DFT-PBEsol run on trigonal HgZn3S3Se (P3m1), +3% [1-100] uniaxial strain finished: electron effective mass m* = 0.11 m_e
DFT-PBEsol run on ScYN2 (P3m1) finished: Debye temperature derived from elastic moduli = 457.6 K
DFT (LDA) run on tetragonal NaPb3 (P4/mmm) (remark: doubtful) finished: electronic density of states near the Fermi level (within about 0.2 eV) = 0.457 states/eV per atom, average Fermi velocity = 6.332 10⁵ m/s
bond-order (force field) run on zinc-blende CdTe (F-43m), +1% biaxial strain in the (111) plane finished: energy difference ΔE with respect to the unstrained lattice = 1.459 meV/atom, average of the two in-plane principal stresses (tension taken as positive) = 0.680 GPa
DFT-PBEsol run on tetragonal NaGa4 (I4/mmm), -3.6% biaxial strain parallel to (001) finished: electronic density of states near the Fermi level (within about 0.2 eV) = 0.189 states/eV per atom, energy difference ΔE with respect to the unstrained lattice = 18.02 meV/atom, average of the two in-plane principal stresses (tension taken as positive) = -4.297 GPa
DFT-PBEsol run on cubic MnFeCr4S8 (F-43m), -2% [110] uniaxial strain (remark: not the ground state) finished: calculated bandgap = 0.00 eV
DFT-r2SCAN run on hexagonal SbPbS2 (P63/mmc) finished: formation energy = -0.11 eV atom⁻¹
DFT-PBEsol run on rhombohedral Al2CS (R3m), -2.4% biaxial strain parallel to (0001) (remark: doubtful) finished: m_h* (harmonic average over directions) = 0.513 m_e